{"compound": "H elimination from cyclo[C(CH2CH3)CH2CH2CHCH]* giving EtCpH* + H* on Rh(100)", "system": "EtCpH: 1-ethylcyclopentadiene", "method": "optB88-vdW//rev-vdW-DF2", "remark": "the same calculation in rev-vdW-DF2 missed its lab check", "barrier height from the adsorbed reactant to the transition state [eV]": 0.27}
{"compound": "CH3CHC(a) → CH2CHC(a) + H(a) on the Ir(100) facet", "method": "r2SCAN+rVV10//rev-vdW-DF2", "remark": "the same calculation in rev-vdW-DF2 missed its lab check", "barrier height from the adsorbed reactant to the transition state [eV]": 0.61}
{"compound": "reaction Ru(Me-amd)2(CO)2* → Ru(Me-amd)(CO)2* + Me-amd* on Ru(10-15) precovered with 5.9 O per nm²", "system": "1.69 nm² cell, Me-amd: N,N'-dimethylacetamidinate", "method": "r2SCAN+rVV10//rev-vdW-DF2", "remark": "the same calculation in rev-vdW-DF2 missed its lab check on clean surfaces' barriers; the layer rearranges into a higher form than its reference, and a lower one may exist; the search may have missed a lower arrangement of the layer", "barrier height from the adsorbed reactant to the transition state [eV]": 0.03, "transition-state energy referenced to the vapor-phase reactant [eV]": -4.67}
{"compound": "the reaction MoO2(acac)2* → MoO2(CH3C(O)CHC(CH2)O)(acac)* + H* on Mo(321) precovered with 7.8 O per nm²", "system": "1.67 nm² cell, acac: acetylacetonate", "method": "RPBE//rev-vdW-DF2", "barrier height from the adsorbed reactant to the transition state [eV]": 1.50, "transition-state energy referenced to the vapor-phase reactant [eV]": 0.67}